According to r²SCAN+rVV10, the reaction PH3 → PH2* + H* (with the H going to the surface's O, opening one of the surface's Si-O bonds) on dried amorphous SiO2, with strained, exposed Si and 1.4 free OH per nm² (1.45 nm² cell) (remark: one patch of a glass that a learned potential made; the slab has a lower form) has a d_TS(H–O) of the bond formed in the reaction of 1.61 Å, a d_TS(P–Si) of the bond formed in the reaction of 2.25 Å, a P–H separation at the saddle point for the bond that breaks of 1.45 Å, an O–Si separation at the saddle point for the bond that breaks of 2.79 Å, a lower limit of the transition-state imaginary frequency of 866 cm-1 and a ZPE correction to the transition-state energy, relative to the separated reactants of 0.04 eV.
According to r²SCAN+rVV10, the reaction OH* + BuSH → SBu* + H2O (BuSH = butanethiol) on a-HfO2 (6.7 OH/nm²) (in-plane cell area 1.19 nm²) (remark: one patch of a glass that a learned potential made) has a d_TS(H–O) of the bond formed in the reaction of 1.18 Å, a d_TS(Hf–S) of the bond formed in the reaction of 2.76 Å, a S–H separation at the saddle point for the bond that breaks of 1.68 Å and a lower limit of the transition-state imaginary frequency of 177 cm-1.
According to r²SCAN+rVV10, the reaction OH* + imidazole → N2C3H3* + H2O on a-Al2O3 (7.2 OH/nm²) (in-plane cell area 1.11 nm²) (remark: one patch of a glass that a learned potential made; other bonds change too; the slab has a lower form) has a d_TS(H–O) of the bond formed in the reaction of 1.12 Å, a d_TS(Al–N) of the bond formed in the reaction of 2.19 Å, a N–H separation at the saddle point for the bond that breaks of 1.45 Å, an Al–O separation at the saddle point for the bond that breaks of 1.95 Å, a lower limit of the transition-state imaginary frequency of 220 cm-1 and a ZPE correction to the transition-state energy, relative to the separated reactants of -0.01 eV.